Within SevenNet-0 (machine-learned potential), a neutral Cu antisite on the Al site in RhCuAl2 in No. 225 (32-site supercell, all Δμ = 0 relative to the elemental phases) is found to have an E_f of 0.52 eV. Within hybrid DFT (HSE06), a neutral S-site vacancy (site 5 of 5) in Pb5Sn2S5Se2 in No. 8 (supercell size: 42 atoms) is found to have an average outward relaxation of the first-neighbor shell around the defect of -0.102 Å and a largest host-atom relaxation distance of 0.346 Å. ordered Ba0.5Sr0.5Al in No. 63 was studied in MACE-MPA-0 (machine-learned potential), where its volume equals 39.3 Å^3/atom. Within DFT-PBEsol, TaMn2Co3 in No. 65 is found to have a ΔEf of -0.07 eV atom⁻¹. A Fe substitutional on Ir (site 2 of 2) in RuIr3 in No. 139 (substituted fraction x = 1/24) was studied in DFT-PBEsol (remark: doubtful), where its total magnetization of the cell equals 1.891 μ_B. Within MACE-MPA-0 (machine-learned potential), In3B2P2As3 in No. 44 is found to have a volume of 21.4 Å^3/atom. The (10-10) facet of SrPtIn in No. 189 (film thickness 13.1 Å) was studied in DFT-PBEsol (remark: doubtful), where its DOS within ~0.2 eV of EF equals 0.546 states/eV per atom. Within mBEEF, the (100) surface of SrAuZn2Sn in I4mm (8.9 Å film) (remark: doubtful: it includes the strain energy of another functional's geometry) is found to have a surface formation energy of 0.81 J m⁻².